Calculated properties

Crystal  Space group  Case  Theory  Remark  Result
Ba3La4O9  R-3  -  MACE-MPA-0 (machine-learned potential)  -  bulk modulus K 87 GPa
Cd4Hg2S3TeSe2  Cm  -3.6% biaxial strain in the (001) plane, other dimensions held  DFT (r2SCAN)  without LO-TO splitting  highest-frequency Γ mode without LO–TO splitting 314 cm-1
CoFeGe4Mn2Y2  C222  -  hybrid DFT (HSE06)  -  magnetic moment 1.25 μB per atom
MgHg2Zn2Te5  R3m  -  DFT (PBEsol)  -  minimum optical phonon frequency ω_min at the Γ point (imaginary modes negative) 17.34 cm-1
SSe2Zr3  R32  -  GFN1-xTB (tight binding)  -  Voigt–Reuss–Hill shear modulus 31.44 GPa; modulus of elasticity (Hill average) 79.45 GPa; ω_max(Γ) of the simulation cell 198.1 cm-1; ZrS–ZrSe mixing energy (P-6m2 endmembers as reference) -12.34 meV per atom; Hill-averaged Poisson ratio 0.263; aggregate compressional wave velocity V_P 4.035 km s⁻¹
Ga2In2SSe3  Pm  -  r2SCAN+D3(BJ)  -  E_f -0.68 eV per atom
GdOSe2Te  P4/nmm  [100]–[001] shear strain: +3.6%  DFT (PBEsol)  -  mean NN distance 2.516 Å; smallest first-neighbour distance of oxygen 2.293 Å; distance from oxygen to the furthest atom in its first coordination sphere 2.299 Å
Hg2SeTe  I-42d  -  DFT (PBEsol)  -  minimum optical phonon frequency ω_min at the Γ point (imaginary modes negative) 18.30 cm-1; average κ_L at room temperature 1.091 W/(m K); κ_ph(300 K) perpendicular to the c axis 1.103 W/(m K); lattice thermal conductivity κ_L along c at room temperature 1.066 W/(m K); average κ_L at room temperature (isotopically pure) 1.092 W/(m K)